Task: estimate the DFT (LDA) result for the (110) surface of HfTiO4 (I41/amd) (9.5 Å film).
Answer: electron affinity χ 4.55 eV

Task: estimate the DFT-PBE result for the (1 0 0) facet of MgSiO3 (C2/m, no. 12) (12.6 Å thick).
Answer: electron affinity χ 3.25 eV

Q: What does HSE06@PBE give for the (001) surface of reidite (ZrSiO4) (I41/a) (5.3 Å film)?
A: The electron affinity χ is 2.53 eV.

Q: What does PBE+D3(BJ) give for an ultrathin sheet of HfSn2S5Se (Cm, no. 8) (2 layers thick) (remark: doubtful)?
A: The electron affinity χ is 5.46 eV.